First-principles data

At the DFT-PBEsol level, a (100)-oriented LaO₂ surface (Immm) (11.1 Å thick film) shows an electron affinity (EA) of 2.10 eV.

According to DFT-PBEsol, a (110)-oriented full-Heusler Ba₂AuSb surface (14.3 Å thick film) has an electron affinity (EA) of 2.65 eV.